Calculated properties

* tetragonal RhTeTh (P4/nmm): r²SCAN+rVV10 total magnetic moment per atom 0.00 μB per atom
* tetragonal CaCu₅Sb (P4/nmm): DFT-r2SCAN total magnetic moment per atom 0.00 μB per atom
* L21 Ag₂InSc: DFT-PBE total magnetic moment per atom 0.00 μB per atom
* LaCuPb (P63/mmc): DFT-r2SCAN total magnetic moment per atom 0.00 μB per atom
* tetragonal BaBe₄Si₃ (P4/mmm): DFT-r2SCAN total magnetic moment per atom 0.00 μB per atom
* rhombohedral PtV₉ (R3̄m): DFT-PBE total magnetic moment per atom 0.00 μB per atom
* monoclinic B₂SSe (P2/m): r²SCAN+rVV10 total magnetic moment per atom 0.00 μB per atom
* rhombohedral AlF₆In (R3̄): DFT-r2SCAN total magnetic moment per atom 0.00 μB per atom
* alpha-ZrNCl (Pmmn): r²SCAN+D4 total magnetic moment per atom 0.00 μB per atom
* monoclinic cadmium iodate (Cd(IO₃)₂) (C2/c): r²SCAN+rVV10 total magnetic moment per atom 0.00 μB per atom
* tetragonal Br₂CsF (P4mm): DFT-r2SCAN total magnetic moment per atom 0.00 μB per atom
* tetragonal BaP₂Re₂ (I4/mmm): DFT-r2SCAN total magnetic moment per atom 0.00 μB per atom